1. triclinic ordered Zn0.5Cd0.5As4 (No. 2): revTPSS (remark: doubtful: it includes the strain energy of another functional's geometry) E_mix (ref. CdAs4 and ZnAs4, both P21/c) 2.889 meV/atom